First-principles data

Within SevenNet-l3i5 (machine-learned potential), a neutral In antisite on the Al site in AlInMgO4 (#160) (relative to the pure elements, supercell of 28 atoms) is found to have a defect formation enthalpy ΔH_f of 4.18 eV.
Within SevenNet-l3i5 (machine-learned potential), a neutral Ge antisite on the Si site (next to 3 Ge and 1 Si) in GeSi (#8) (36-atom supercell, Ge-rich conditions) is found to have a defect formation enthalpy ΔH_f of -0.03 eV.
Neutral H in an interstitial position in Ba2NaO6Os (#225) (relative to the pure elements, supercell of 30 atoms) was studied in MACE-MPA-0 (machine-learned potential), where its defect formation enthalpy ΔH_f equals -0.68 eV.
A neutral vacant Cd site (site 3 of 3) in CdO2Zn (#156) (relative to the pure elements, supercell of 36 atoms) was studied in PW91 (remark: doubtful: it includes the strain energy of another functional's geometry), where its defect formation enthalpy ΔH_f equals 4.63 eV.